First-principles data

Compound; Space group; System; Theory; Result
Ca1 Cu1 F4; I4/mcm, tetragonal; (101) surface plane; r²SCAN+U+rVV10; surface formation energy 0.86 J/m2
Mn1 Pd6 Zr1; P4/mmm, tetragonal; -; r²SCAN; enthalpy of formation -0.62 eV atom⁻¹